Calculated properties

At the LAK on r²SCAN geometries level, a Ga atom (bonded to 4 O; 3.80 Å from the defect) at interstitial H (charge -1; as H on metal; nearest metals Zn at 1.6 Å, Zn at 2.0 Å, Zn at 3.2 Å, Ga at 3.2 Å and Zn at 3.5 Å) in gallium zinc oxide (amorphous, 1 Ga per 1 Zn) (remark: such values missed their lab check; a learned potential made the glass; usually not the lowest form at this charge) shows a nuclear quadrupole coupling constant C_Q of ⁷¹Ga of -11.3 MHz.
According to LAK on r²SCAN geometries, a Ga atom (bonded to 4 O; 3.60 Å from the defect) at an O vacancy holding one H (charge +1; as H on metal; the missing O was bonded to 1 In and 2 Ga; nearest metals Ga at 1.6 Å, Ga at 2.0 Å, In at 2.5 Å, Ga at 3.3 Å and Ga at 3.6 Å) in indium gallium oxide (amorphous, 1 In per 5 Ga) (remark: such values missed their lab check; a learned potential made the glass) has a nuclear quadrupole coupling constant C_Q of ⁷¹Ga of 23.7 MHz.
According to HSE06 on r²SCAN geometries, a Ga atom (with a share of the trapped electrons; neighbours O at 1.87, 1.89 and 1.94 Å; nearest metal Ga at 2.43 Å; 1.31 Å from the defect) at an O vacancy (charge 0; the missing O was bonded to 3 Ga; nearest metals Ga at 1.3 Å, Ga at 1.8 Å, Ga at 2.9 Å, Zn at 3.4 Å and Ga at 3.5 Å) in amorphous Ga-Zn oxide (Ga:Zn = 2:1) (remark: such values missed their lab check; a learned potential made the glass; includes a lasting rearrangement of the glass; the sign means little, as η is near 1) has a nuclear quadrupole coupling constant C_Q of ⁷¹Ga of 20.7 MHz and a ηQ of 0.95.
At the LAK on r²SCAN geometries level, a Ga atom (bonded to 4 O; to 5 O without the defect; 3.45 Å from the defect) at interstitial H (charge +1; as a hydroxyl; nearest metals Ga at 2.3 Å, Zn at 2.4 Å, Zn at 2.8 Å, Ga at 3.0 Å and Ga at 3.3 Å) in amorphous Ga-Zn oxide (Ga:Zn = 5:1) (remark: such values missed their lab check; a learned potential made the glass) shows a nuclear quadrupole coupling constant C_Q of ⁷¹Ga of 31.0 MHz.
According to LAK on r²SCAN geometries, a Ga atom (bonded to 5 O; 2.91 Å from the defect) at an O vacancy holding two H (charge +2; as one H on metal and a hydroxyl; the missing O was bonded to 1 In, 1 Ga and 1 Zn; nearest metals Ga at 2.1 Å, Zn at 2.2 Å, In at 2.7 Å, Ga at 2.8 Å and Zn at 3.1 Å) in amorphous mixed oxide of indium, gallium and zinc in the atomic proportions 1:4:1 (remark: such values missed their lab check; a learned potential made the glass) has a nuclear quadrupole coupling constant C_Q of ⁷¹Ga of -15.1 MHz.
At the DFT-r2SCAN level, a Ga atom (bonded to 5 O; to 4 O without the defect; 3.71 Å from the defect) at an O vacancy (charge +2; the missing O was bonded to 2 In, 1 Ga and 1 Zn; nearest metals In at 2.3 Å, Zn at 2.3 Å, In at 2.9 Å, Ga at 2.9 Å and Ga at 3.4 Å) in amorphous mixed oxide of indium, gallium and zinc in the atomic proportions 2:3:1 (remark: such values missed their lab check; a learned potential made the glass) shows a nuclear quadrupole coupling constant C_Q of ⁷¹Ga of 8.4 MHz and a ηQ of 0.87.
According to DFT-r2SCAN, a Ga atom (bonded to 4 O; 3.68 Å from the defect) at an O vacancy (charge 0; the missing O was bonded to 2 Ga and 1 Zn; nearest metals Ga at 1.0 Å, Ga at 2.0 Å, Zn at 2.4 Å, Zn at 3.1 Å and Zn at 3.6 Å) in amorphous mixed oxide of indium, gallium and zinc in the atomic proportions 1:3:6 (remark: such values missed their lab check; a learned potential made the glass) has a nuclear quadrupole coupling constant C_Q of ⁷¹Ga of -11.7 MHz and a ηQ of 0.34.
At the HSE06 on r²SCAN geometries level, a Ga atom (bonded to 6 O at 1.94 to 2.19 Å) in amorphous-phase Ga2O3 (defect-free, quenched sample 6) (remark: such values missed their lab check; a learned potential made the glass) shows a nuclear quadrupole coupling constant C_Q of ⁷¹Ga of 16.1 MHz.
According to DFT-r2SCAN, a Ga atom (bonded to 5 O; 3.36 Å from the defect) at an O vacancy (charge +2; the missing O was bonded to 2 In and 1 Ga; nearest metals Ga at 2.0 Å, In at 2.1 Å, In at 2.5 Å, In at 3.0 Å and In at 3.2 Å) in indium gallium oxide (amorphous, 1 In per 2 Ga) (remark: such values missed their lab check; a learned potential made the glass) has a nuclear quadrupole coupling constant C_Q of ⁷¹Ga of 25.2 MHz and a ηQ of 0.38.
At the DFT-r2SCAN level, a Ga atom (bonded to 4 O; 3.82 Å from the defect) at an O vacancy with one H 2.3 Å away (charge -1; as H on metal; the missing O was bonded to 3 In; the metals nearest to the vacant site are In at 1.5 Å, In at 1.9 Å, In at 2.3 Å, In at 3.1 Å and In at 3.5 Å) in amorphous In-Ga-Zn oxide (In:Ga:Zn = 10:1:1) (remark: such values missed their lab check; a learned potential made the glass; it may ionize in a larger cell; metals trap two of the electrons, and in HSE06 such forms are almost never as stable as charge +1) shows a nuclear quadrupole coupling constant C_Q of ⁷¹Ga of 13.6 MHz and a ηQ of 0.83.
According to DFT-r2SCAN, a Ga atom (bonded to 4 O; 3.75 Å from the defect) at an O vacancy (charge +2; the missing O was bonded to 3 In; nearest metals In at 2.2 Å, In at 2.5 Å, In at 3.1 Å, Ga at 3.5 Å and In at 3.5 Å) in amorphous In-Ga-Zn oxide (In:Ga:Zn = 3:1:1) (remark: such values missed their lab check; a learned potential made the glass) has a nuclear quadrupole coupling constant C_Q of ⁷¹Ga of 27.7 MHz and a ηQ of 0.27.
At the DFT-r2SCAN level, a Ga atom (bonded to 5 O; 3.35 Å from the defect) at interstitial H (charge +1; as a hydroxyl; nearest metals Ga at 2.4 Å, Zn at 2.5 Å, Ga at 3.2 Å, Ga at 3.3 Å and In at 3.4 Å) in amorphous InGaZnO4 quenched at 270 K/ps (remark: such values missed their lab check; a learned potential made the glass; the sign means little, as η is near 1) shows a nuclear quadrupole coupling constant C_Q of ⁷¹Ga of -19.6 MHz and a ηQ of 1.